| Crystal | Case | Functional | Remark | Result |
|---|---|---|---|---|
| amorphous SiO2 with 4.1 OH per nm² | etch step (*O)2Si(OH)2 + H2O(g) + H2O(g) → (*O)Si(OH)3 + *OH + H2O(g) (H2O breaking the Si-O back bond, with a second H2O as the proton's relay; once the site has reacted with 1 H2O), at the Si that starts bonded to O at 1.62, O at 1.63, O at 1.63 and O at 1.64 Å, whose 1.63 Å bond breaks, 1.45 nm² cell | HSE06-D3(BJ)//r2SCAN+rVV10 with a ωB97M-V cluster correction | r2SCAN+rVV10 missed its lab check on barriers; a higher saddle may lie on the way; one patch of a glass that a learned potential made; one site of one small amorphous model; the surface is metastable, as it has a lower form | activation barrier (from the adsorbed state) 1.31 eV; transition-state energy (relative to the separated reactants) 0.01 eV; reverse barrier (from the adsorbed products) 0.91 eV |
| pristine Si0.5Ge0.5(100) with tilted dimers in a p(2×2) arrangement | reaction PH2(tBu) → PH(tBu)* + H* (PH2(tBu) = (tert-butyl)phosphine), 1.22 nm² cell | HSE06-D3(BJ)//r2SCAN+rVV10 | r2SCAN+rVV10 missed its lab check on barriers; a lower path may exist; one random arrangement of the alloy | activation barrier (from the adsorbed state) 1.02 eV; transition-state energy (relative to the separated reactants) -0.96 eV |